DFT results

Mg2CoZn2Cu in C2/m | r²SCAN | cell parameter a 8.522 Å | unit-cell edge length b 4.957 Å | c-axis lattice parameter 5.077 Å | volumetric mass density 5.806 g/cm3 | mean nearest-neighbor separation 2.576 Å | lattice angle β of the conventional cell 126.4 °
tetragonal Co2ZrGe2 in I4/mmm, (110) in-plane biaxial strain of -1.6% | r²SCAN | cell parameter a 3.786 Å | c-axis lattice parameter 9.822 Å | volumetric mass density 8.361 g/cm3 | mean nearest-neighbor separation 2.397 Å | d_min(Zr–first shell) 2.900 Å | maximum distance from Zr to its first-shell neighbors 3.100 Å
Sc2InGaO6 in P-3m1, -2% uniaxial strain along [0001] | HSE | cell parameter a 3.383 Å | c-axis lattice parameter 12.17 Å | volumetric mass density 5.100 g/cm3 | mean nearest-neighbor separation 2.055 Å | d_min(O–first shell) 1.953 Å | maximum distance from O to its first-shell neighbors 2.203 Å
orthorhombic YAgSSe in Cmm2, [010] axis strained uniaxially by +2.25% | r²SCAN | cell parameter a 9.164 Å | unit-cell edge length b 9.900 Å | c-axis lattice parameter 4.128 Å | volumetric mass density 5.458 g/cm3 | mean nearest-neighbor separation 2.694 Å | d_min(Ag–first shell) 2.670 Å
Be5STe4 in R3m | HSE | cell parameter a 3.886 Å | c-axis lattice parameter 47.44 Å | volumetric mass density 4.718 g/cm3 | mean nearest-neighbor separation 2.330 Å | d_min(Te–first shell) 2.398 Å | maximum distance from Te to its first-shell neighbors 2.438 Å
tetragonal Ba2SrRuO6 in I4/m | GGA-PBEsol (remark: not the ground state) | cell parameter a 5.934 Å | c-axis lattice parameter 8.606 Å | volumetric mass density 6.129 g/cm3 | mean nearest-neighbor separation 2.121 Å
Sr3CaO4 in Pm-3m | HSE | cell parameter a 5.077 Å | volumetric mass density 4.656 g/cm3 | mean nearest-neighbor separation 2.539 Å | avg. distance from O to its 6 NNs 2.539 Å
Zr2RuSi2 in Immm, +1% uniaxial strain along [001] | r²SCAN | cell parameter a 3.829 Å | unit-cell edge length b 5.269 Å | c-axis lattice parameter 8.338 Å | volumetric mass density 6.706 g/cm3 | mean nearest-neighbor separation 2.566 Å | d_min(Si–first shell) 2.390 Å
orthorhombic CrIr5 in Cmmm | r²SCAN | cell parameter a 3.816 Å | unit-cell edge length b 11.46 Å | c-axis lattice parameter 3.821 Å | volumetric mass density 20.13 g/cm3 | mean nearest-neighbor separation 2.679 Å
tetragonal MgZn2SSe2 in I-4m2 | r²SCAN | cell parameter a 3.995 Å | c-axis lattice parameter 17.06 Å | volumetric mass density 4.209 g/cm3 | mean nearest-neighbor separation 2.425 Å | d_min(Se–first shell) 2.453 Å | maximum distance from Se to its first-shell neighbors 2.541 Å
tetragonal CaCuSb in P4/nmm | r²SCAN | cell parameter a 4.457 Å | c-axis lattice parameter 6.915 Å | volumetric mass density 5.450 g/cm3 | mean nearest-neighbor separation 2.834 Å | avg. distance from Sb to its 4 NNs 2.718 Å
orthorhombic Ta2O5 in Cmmm | r²SCAN | cell parameter a 3.838 Å | unit-cell edge length b 13.03 Å | c-axis lattice parameter 3.858 Å | volumetric mass density 7.604 g/cm3 | mean nearest-neighbor separation 1.933 Å | d_min(O–first shell) 1.899 Å; vs measured: Ta2O5 (α (tetragonal)): density 8.37 g/cm³ (296 K)